Crystal, Case, Functional, Remark, Result
reaction Al(C2H5)(CH3O)* → Al(C2H5)* + CH3O* on Al-terminated D0₂₃-ZrAl3(110), -, harmonic transition-state theory on RPBE//rev-vdW-DF2, -, "log10 of the forward rate constant in s⁻¹ at 200 °C 5.1; log10 of the forward rate constant in s⁻¹ at 300 °C 6.3; log10 of the forward rate constant in s⁻¹ at 400 °C 7.1; log10 of the reverse rate constant in s⁻¹ at 300 °C, per site at unit coverages 7.0"
dissociation of adsorbed Ir(CH2CHCH2)3 into adsorbed Ir(CH2CHCH2)2(CH2CHCH) and H on CO-precovered Ir(211) (7.7 CO per nm²), periodic surface cell of 1.82 square nanometres, harmonic transition-state theory on rev-vdW-DF2, "this method missed its lab check on clean surfaces' barriers; may be too fast, as any rise to the separated fragments isn't counted", log10 of the forward rate constant in s⁻¹ at 200 °C 6.4; log10 of the forward rate constant in s⁻¹ at 300 °C 7.5; log10 of the forward rate constant in s⁻¹ at 400 °C 8.3
"Al(CH3)2Cl* → Al(CH3)Cl* + CH3* on F-precovered, Al-terminated Al3Ti(110) (15.0 F/nm²)", periodic surface cell of 1.4 square nanometres, harmonic transition-state theory on rev-vdW-DF2, "this method missed its lab check on clean surfaces' barriers; the surface itself rearranges; the layer rearranges into a higher form than its reference, and a lower one may exist; the layer has a lower arrangement that the search missed; the barrier may be too high, as the path starts above the reactants' lowest state; may include a further rebuilding of the surface; may be too fast, as any rise to the separated fragments isn't counted", log10 of the forward rate constant in s⁻¹ at 200 °C -2.7; log10 of the forward rate constant in s⁻¹ at 300 °C 0.0; log10 of the forward rate constant in s⁻¹ at 400 °C 1.8
elementary step CH3N(CH3)CH2CH(O)N(CH3)CH3* + * → CH3N(CH3)CH(O)CHN(CH3)CH3* + H* on Co(0001), -, harmonic transition-state theory on r2SCAN+rVV10//rev-vdW-DF2, the same calculation in rev-vdW-DF2 missed its lab check on barriers, "log10 of the forward rate constant in s⁻¹ at 200 °C -0.6; log10 of the forward rate constant in s⁻¹ at 300 °C 1.6; log10 of the forward rate constant in s⁻¹ at 400 °C 3.1; log10 of the reverse rate constant in s⁻¹ at 300 °C, per site at unit coverages 4.3"